Task: estimate the HSE06+D3 result for the gallium niobium fluoride GaNbF$_{8}$ (Cmmm, no. 65) (remark: doubtful: two programs disagree under rev-vdW-DF2).
Answer: lattice constant b 8.062 angstrom

Q: What does r²SCAN+D3(BJ) give for CuO2F (C2221)?
A: The lattice constant b is 6.283 angstrom, the c-axis lattice parameter is 4.583 angstrom, the mass density is 4.644 g/cm^3, the mean NN distance is 1.598 angstrom, the d$_{min}$(F–first shell) is 1.901 angstrom and the largest F–ligand distance in the first coordination shell is 1.901 angstrom.